cubic DyPtBi (F4̄3m, #216), (001) in-plane biaxial strain of -2.25% by DFT (PBE) (remark: doubtful: the cells may be in different spin or electronic states, so their differences needn't come from the stated change) => net spin moment 1.59 μ_B/atom
hexagonal Cs₂Zn₃N₂Se (P6/mmm, #191) by PBE+D3(BJ) => heat of formation -0.12 eV/atom
InBN2 (P-6m2) by SevenNet-l3i5 (machine-learned potential) (remark: doubtful: it includes the strain energy of another functional's geometry) => heat of formation 1.07 eV/atom
HfZrTi2O8 (C2/m), -1% biaxial strain in the (100) plane by r2SCAN meta-GGA => hole effective mass (harmonic mean over directions) 2.095 mₑ, ΔE vs. the undeformed cell 2.450 meV atom⁻¹, ⟨σ∥⟩ (tension positive) -3.213 GPa
rhombohedral Y₂AlGaO₆ (R3, #146) by DFT (PBEsol) (remark: doubtful) => hole effective mass (harmonic mean over directions) 1.808 mₑ
MoSeTe (P-6m2) by GW (G0W0 from PBE) => calculated smallest direct gap 1.012 eV
BaSrHf2Pt4Bi4 (R3m) by DFT (PBE) (remark: doubtful: it includes the strain energy of another functional's geometry) => heat of formation -0.71 eV/atom
rhombohedral GeScSbS₄ (R3m, #160) by rVV10 => density 3.788 g/cm^3, mean nearest-neighbour (NN) spacing 2.594 Å, unit cell dimension a 3.808 Å, lattice parameter c 38.49 Å, average Sc-site bond length (6 nearest neighbors) 2.624 Å
anatase-type SnO₂ (I4₁/amd, #141), under uniaxial strain of -1% in the [110] direction by HSE06@PBE => calculated smallest direct gap 3.661 eV [expt.: SnO2 (P42/mnm): band gap = 3.5 eV (n-type electrode)]
rhombohedral Sn₃GeTe₄ (R3m, #160) by DFT (PBEsol) => unit cell dimension a 8.760 Å, lattice parameter c 10.83 Å, density 6.503 g/cm^3, mean nearest-neighbour (NN) spacing 2.959 Å, minimum first-shell coordination distance d_min of Te 2.864 Å, largest Te–ligand distance in the first coordination shell 3.365 Å
tetragonal NaAlH₄ (I4̄m2, #119) by DFT (PBE) => hole effective mass (harmonic mean over directions) 0.967 mₑ
orthorhombic Mg₆SiSnGe (Imm2, #44), under biaxial strain of +2.4% in the (010) plane, other dimensions fixed by HSEsol (remark: doubtful: the step to a band edge, which was taken from another method's bands, may not hold here) => calculated energy band gap 0.28 eV
monoclinic In₂CuSn (C2/m, #12), P = 1 GPa by PBEsol+D3(BJ) => D(E) averaged from about 0.2 eV below to about 0.2 eV above EF 0.377 states/eV per atom, mean Fermi speed 11.43 10⁵ m/s
Sn3GeSSe2Te, sheet, on the lattice of Pb3GeSSe2Te by PBE+rVV10L (remark: doubtful) => CBM depth below vacuum 3.65 eV
tetragonal MgGeO₃ (P4mm, #99) by PBE+D3(BJ) => heat of formation -1.91 eV/atom [expt.: MgGeO3 (phase not stated): formation enthalpy = -1208.3 kJ/mol (298 K)]
orthorhombic CsBaBr₃ (Pnma, #62) by r2SCAN meta-GGA => calculated smallest direct gap 5.017 eV